the study of adsorption in HSE06 (starting from r²SCAN's structures) run on tetragonal HfMoN(001) surface in P4/nmm, #129 finished: CO adsorption energy (HSE06) = -0.665 eV